Calculated properties

Li2CoMn3O8 [C2/m] was studied in PBE+U, where its E_form equals -1.97 eV atom⁻¹.

Within DFT (PBEsol), orthorhombic C1 Hf4 Si1 [Imma, orthorhombic] is found to have an average volume per atom of 18.7 A^3/atom.